Simulation summary

| compound | case | theory | remark | result |
|---|---|---|---|---|
| HCOOH adsorbed on bare C54-TiSi2(001) | coverage 0.64 per nm², intact | r2SCAN+rVV10 | the thin slab distorts; the surface is metastable, as it has a lower form | distortion energy of the surface on adsorption 0.19 eV; molecular deformation energy on adsorption 3.47 eV; interaction energy between the deformed adsorbate and the deformed surface -5.92 eV; non-local van der Waals contribution to the adsorption energy -0.27 eV; adsorption-induced change in zero-point energy 0.03 eV; harmonic wavenumber of the highest-frequency adsorbate mode 3695 cm-1 |
| atomic O adsorbed on fluorinated α-Al2O3(1-102), with 8.2 terminal F and 8.2 bridging F per nm² | 0.82/nm² coverage | r2SCAN+rVV10 | the gap nearly closes, so it's sensitive to the cell and method; the surface is metastable, as it has a lower form; a bond of the surface opens | distortion energy of the surface on adsorption 8.42 eV; interaction energy between the deformed adsorbate and the deformed surface -9.13 eV; non-local van der Waals contribution to the adsorption energy -0.02 eV; adsorption-induced change in zero-point energy 0.11 eV; harmonic wavenumber of the highest-frequency adsorbate mode 859 cm-1 |
| CH4 adsorbed on aminated monoclinic HfO2(001), with 3.8 bridging NH2 and 3.8 bridging OH per nm² | coverage 0.95 per nm², intact | r2SCAN+rVV10 | the surface is metastable, as it has a lower form | distortion energy of the surface on adsorption 0.00 eV; molecular deformation energy on adsorption 0.00 eV; interaction energy between the deformed adsorbate and the deformed surface -0.23 eV; non-local van der Waals contribution to the adsorption energy -0.13 eV; adsorption-induced change in zero-point energy 0.03 eV; harmonic wavenumber of the highest-frequency adsorbate mode 3136 cm-1 |
| MoO$_{2}$Cl$_{2}$ on unpassivated, bare Cu(111) | 1.14 intact molecules per nm² | r2SCAN+rVV10 | partly dissociated, with a bond stretched by over 18%; at best metastable, as a reacted form is lower in r2SCAN+rVV10 | distortion energy of the surface on adsorption 0.18 eV; molecular deformation energy on adsorption 3.13 eV; interaction energy between the deformed adsorbate and the deformed surface -4.77 eV; non-local van der Waals contribution to the adsorption energy -0.60 eV; adsorption-induced change in zero-point energy -0.02 eV; harmonic wavenumber of the highest-frequency adsorbate mode 989 cm-1 |
| HNMe2 adsorbed on Si0.5Ge0.5(100), with OH on each dimer's Si and H on its Ge, on alternate sides of the row | coverage 0.82 per nm², intact | r2SCAN+rVV10 | one random arrangement of the alloy | distortion energy of the surface on adsorption 0.17 eV; molecular deformation energy on adsorption 0.01 eV; interaction energy between the deformed adsorbate and the deformed surface -1.00 eV; non-local van der Waals contribution to the adsorption energy -0.19 eV |
| AlMe2Cl adsorbed on amorphous Si3N4 with 4.3 F and 4.3 NH per nm² | 0.86 intact molecules per nm² | r2SCAN+rVV10 | one small patch, and a learned potential made the glass; the surface is metastable, as it has a lower form | distortion energy of the surface on adsorption 0.34 eV; molecular deformation energy on adsorption 0.32 eV; interaction energy between the deformed adsorbate and the deformed surface -1.98 eV; non-local van der Waals contribution to the adsorption energy -0.32 eV |
| EtSH adsorbed on bare rutile TiO2(110) | coverage 0.87 per nm², intact | r2SCAN+rVV10 | - | distortion energy of the surface on adsorption 0.20 eV; molecular deformation energy on adsorption 0.08 eV; interaction energy between the deformed adsorbate and the deformed surface -1.49 eV; non-local van der Waals contribution to the adsorption energy -0.37 eV |
| atomic Cl adsorbed on TiN(111), with a full layer of O in the places of the next N, and H on one O in three | 1.08/nm² coverage | r2SCAN+rVV10 | an idealized termination; a bond of the surface opens | distortion energy of the surface on adsorption 2.64 eV; interaction energy between the deformed adsorbate and the deformed surface -5.46 eV; non-local van der Waals contribution to the adsorption energy 0.00 eV; adsorption-induced change in zero-point energy 0.03 eV; harmonic wavenumber of the highest-frequency adsorbate mode 463 cm-1 |
| tricarbonyl(1,3-cyclohexadiene)ruthenium adsorbed on α-cristobalite SiO2(101) with 2.4 OSiMe3 and 2.4 OH per nm² | 0.61 intact molecules per nm² | r2SCAN+rVV10 | distant slab atoms move, so it may depend on the cell's size; one of several forms of this termination | distortion energy of the surface on adsorption 0.03 eV; molecular deformation energy on adsorption 0.01 eV; interaction energy between the deformed adsorbate and the deformed surface -0.60 eV; non-local van der Waals contribution to the adsorption energy -0.44 eV |
| atomic H adsorbed on Si(100)-(2×1), with one H on each dimer atom | 0.85/nm² coverage | r2SCAN+rVV10 | a bond of the surface opens | distortion energy of the surface on adsorption 2.28 eV; interaction energy between the deformed adsorbate and the deformed surface -3.59 eV; non-local van der Waals contribution to the adsorption energy -0.03 eV; adsorption-induced change in zero-point energy 0.21 eV; harmonic wavenumber of the highest-frequency adsorbate mode 2114 cm-1 |
| MoCl5 adsorbed on Mo(110), with half a layer of O in threefold hollows (2×1) | coverage 0.89 per nm², intact | r2SCAN+rVV10 | partly dissociated, with a bond stretched by over 18%; at best metastable, as a reacted form is lower in r2SCAN+rVV10 | distortion energy of the surface on adsorption 0.16 eV; molecular deformation energy on adsorption 0.70 eV; interaction energy between the deformed adsorbate and the deformed surface -3.37 eV; non-local van der Waals contribution to the adsorption energy -0.62 eV; adsorption-induced change in zero-point energy 0.01 eV; harmonic wavenumber of the highest-frequency adsorbate mode 432 cm-1 |
| HBr on the clean wurtzite ZnO(10$\bar{1}$0) surface | 0.75 intact molecules per nm² | r2SCAN+rVV10 | at best metastable, as a reacted form is lower in r2SCAN+rVV10 | distortion energy of the surface on adsorption 0.06 eV; molecular deformation energy on adsorption 0.00 eV; interaction energy between the deformed adsorbate and the deformed surface -0.70 eV; non-local van der Waals contribution to the adsorption energy -0.16 eV; adsorption-induced change in zero-point energy 0.05 eV; harmonic wavenumber of the highest-frequency adsorbate mode 2538 cm-1 |